- ordered Hf0.25Ti0.75Se2 (space group I-42m, no. 121): PBEsol energy of formation -0.87 eV per atom
- In3AsSb2 (space group Imm2, no. 44): revPBE energy of formation -0.18 eV per atom